Formula; Space group; System; Method; Remark; Result
C3H6CrN2O6; P21/m, #11; -; DFT-LDA; -; theoretical smallest direct gap 1.380 eV
zinc nitride fluoride; I41/amd, #141; -; HSE06 hybrid DFT; -; theoretical smallest direct gap 1.834 eV
Ag2HfS2Se; C2/m, #12; uniaxial strain ε = -1% along [010]; r2SCAN meta-GGA; -; theoretical smallest direct gap 1.415 eV
Pb4GeS2Se3; R-3m, #166; (11-20) in-plane biaxial strain of -1.5%, no out-of-plane cell relaxation; HSE06 hybrid DFT; -; "theoretical smallest direct gap 0.553 eV; energy relative to the unstrained cell 5.186 meV/atom; mean in-plane stress, positive in tension -2.146 GPa"
CaC4O4; I41/amd; -; HSE06 hybrid DFT; -; theoretical smallest direct gap 5.573 eV
Rb2BaCd2Se4; C2/m, #12; -; HSE06 hybrid DFT; -; theoretical smallest direct gap 2.262 eV
Hg3ZnS2Te2; P3m1, #156; -; PBE0; doubtful: the run may have ended in a false, metastable or unconverged electronic or spin state; theoretical smallest direct gap 0.596 eV
GaAlPAs; Pmm2, #25; -; M06-HF; -; theoretical smallest direct gap 6.022 eV
sodium selenoantimonate; I-43m, #217; lattice fixed to that of Na3SbS4; DFT (PBEsol); -; theoretical smallest direct gap 0.676 eV
SnMoS4; -; sheet, +0.8% biaxial strain in its plane; HSE06 hybrid DFT; -; theoretical smallest direct gap 0.344 eV
Cd3Hg2S5; Imm2, #44; ε_biax = +1.5% in the (001) plane; HSE06 hybrid DFT; -; "theoretical smallest direct gap 1.268 eV; energy relative to the unstrained cell 1.633 meV/atom; mean in-plane stress, positive in tension 0.723 GPa"
CCl3F3Ge; C2/m, #12; uniaxial strain ε = +3% along [100]; r²SCAN+rVV10+SOC; -; theoretical smallest direct gap 5.213 eV
Ba2UP2O10; C2/m, #12; -; HSE06 hybrid DFT; -; theoretical smallest direct gap 4.378 eV
Na5AuAs2; R-3m; -; GW (G0W0@HSE06); -; theoretical smallest direct gap 1.775 eV
SO2; P21; at 1 GPa; CAM-B3LYP; -; theoretical smallest direct gap 8.073 eV
Rb4HfO4; I-42m, #121; -; HSE06 hybrid DFT; -; theoretical smallest direct gap 3.520 eV